{"compound": "MoF6(ads) → MoF5(ads) + F(ads) on Mo(321) at a CO precoverage of 7.2 nm⁻²", "system": "in-plane cell area 1.11 nm²", "method": "r2SCAN+rVV10//rev-vdW-DF2", "remark": "the same calculation in rev-vdW-DF2 missed its lab check on clean surfaces' barriers; the layer rearranges into a higher form than its reference, and a lower one may exist; an adsorbed state may be short-lived", "activation barrier from the adsorbed reactant [eV]": 0.42}
{"compound": "Ir(acac)(CO)2* → Ir(CH3C(O)CC(CH3)O)(CO)2* + H* on Ir(211) with an Si precoverage of 2.2 per nm²", "system": "1.82 nm² cell, acac: acetylacetonate", "method": "RPBE//rev-vdW-DF2", "activation barrier from the adsorbed reactant [eV]": 0.34, "energy of the transition state relative to the gas-phase reactant [eV]": -0.59}
{"compound": "CH2CH(ads) → CH2C(ads) + H(ads) on the Rh(100) surface", "method": "optB88-vdW//rev-vdW-DF2", "remark": "the same calculation in rev-vdW-DF2 missed its lab check", "activation barrier from the adsorbed reactant [eV]": 0.48}
{"compound": "Si2H6* → 2 SiH3* on acac-precovered Ru(0001) (1.9 acac/nm²)", "system": "1.59 nm² cell, acac: acetylacetonate", "method": "optB88-vdW//rev-vdW-DF2", "remark": "the same calculation in rev-vdW-DF2 missed its lab check on clean surfaces' barriers; an adsorbate has partly split; it may split as it lands; the barrier may be too high, as the path starts above the reactants' lowest state; an earlier saddle may be higher", "activation barrier from the adsorbed reactant [eV]": 0.90}